Simulation summary

Ca3Au2Cd2Sb4 in P-3m1, on the lattice of Ca3Au2Zn2Sb4 by HSE03 => calculated electronic band gap 0.00 eV
HfZr4N5 in I4/mmm by HSE06 => calculated electronic band gap 0.00 eV
barium hexafluorostannate (BaSnF6) in Fm-3m, (111)-plane biaxial strain: -0.8% by B3LYP => calculated electronic band gap 8.29 eV
YAsTe in Pnma by LAK => calculated electronic band gap 0.00 eV